First-principles data

Calculations on MoC (No. 194) (at the lattice parameters of MoN) with DFT-LDA (remark: doubtful: the average over energy may be far from the value at the Fermi level itself, and can even change the other way) yield an electronic DOS in a window of about ±0.4 eV centered on the Fermi energy of 0.345 states/eV per atom.

With r2SCAN meta-GGA, we obtain for BaW6O18 (No. 183) (biaxially strained by +3% in the (0001) plane) an electronic DOS in a window of about ±0.4 eV centered on the Fermi energy of 0.178 states/eV per atom.

With r2SCAN+D3(BJ), we obtain for Sn3Ge5 (Pm) (at 2 GPa) an electronic DOS in a window of about ±0.4 eV centered on the Fermi energy of 0.044 states/eV per atom.

Calculations on C14 Laves phase YRe2 with r2SCAN meta-GGA yield an electronic DOS in a window of about ±0.4 eV centered on the Fermi energy of 0.681 states/eV per atom.

Calculations on Ti7NbC4 (No. 160) with AM05 yield an electronic DOS in a window of about ±0.4 eV centered on the Fermi energy of 0.564 states/eV per atom.

Calculations on CrPt2CoO4 (No. 2) ((010)-plane biaxial strain: +2.4%, cell clamped out of plane) with GGA-PBEsol yield an electronic DOS in a window of about ±0.4 eV centered on the Fermi energy of 0.319 states/eV per atom, a maximum local spin moment of 2.207 μ_B and an average in-plane stress (σ_xx + σ_yy)/2 (tensile > 0) of 13.67 GPa.

Calculations on MoFe2Al (No. 139) ((001)-plane biaxial strain: -4.5%, cell clamped out of plane) with r2SCAN meta-GGA yield an electronic DOS in a window of about ±0.4 eV centered on the Fermi energy of 0.524 states/eV per atom, a maximum local spin moment of 1.804 μ_B, a strain energy E_s of 76.59 meV atom⁻¹ and an average in-plane stress (σ_xx + σ_yy)/2 (tensile > 0) of -23.30 GPa.

Calculations on Ge3Si3Sb8 (Pm) with GGA-PBEsol (remark: doubtful) yield an electronic DOS in a window of about ±0.4 eV centered on the Fermi energy of 0.312 states/eV per atom.

With PBE+D3(BJ), we obtain for Pt2SSe3 (No. 10) (-1.5% uniaxial strain parallel to [010]) (remark: doubtful: the average over energy may be far from the value at the Fermi level itself, and can even change the other way) an electronic DOS in a window of about ±0.4 eV centered on the Fermi energy of 0.225 states/eV per atom.

Calculations on Hf5C5O2 (No. 12) (at the lattice parameters of Hf5N5O2) with WC yield an electronic DOS in a window of about ±0.4 eV centered on the Fermi energy of 0.221 states/eV per atom.

Calculations on ZrWMo2Se2Te6 (No. 6) (8 GPa) with rev-vdW-DF2 yield an electronic DOS in a window of about ±0.4 eV centered on the Fermi energy of 0.425 states/eV per atom.

With GGA-PBEsol, we obtain for TaNb5N6 (No. 155) (3 GPa) an electronic DOS in a window of about ±0.4 eV centered on the Fermi energy of 0.119 states/eV per atom.

As measured, Mn0.50Zn0.50 (alloy, β1, CsCl type, Pm-3m) has an ordered moment of 3.4 μB (for Mn, canted, total Mn moment, neutron diffraction). Calculations on B2 MnZn (No. 221) with r2SCAN meta-GGA yield an electronic DOS in a window of about ±0.4 eV centered on the Fermi energy of 0.393 states/eV per atom and a maximum local spin moment of 3.824 μ_B.

With GGA-PBE, we obtain for VCr2Ta3C6 (P3) an electronic DOS in a window of about ±0.4 eV centered on the Fermi energy of 0.480 states/eV per atom.

With GGA-PBEsol, we obtain for FeSb (Cmcm) (-1.6% biaxial strain in the (001) plane) an electronic DOS in a window of about ±0.4 eV centered on the Fermi energy of 0.841 states/eV per atom, a maximum local spin moment of 1.349 μ_B, a strain energy E_s of 6.165 meV atom⁻¹ and an average in-plane stress (σ_xx + σ_yy)/2 (tensile > 0) of -3.669 GPa.

Calculations on W4GeSi7 (No. 38) with GGA-PBEsol yield an electronic DOS in a window of about ±0.4 eV centered on the Fermi energy of 0.139 states/eV per atom.